Simulation summary

PBE+D3 run on 3C-SiC, under biaxial strain of -3% in the (001) plane, other dimensions fixed finished: lowest zone-center optical phonon frequency (negative if imaginary) = 835.3 cm-1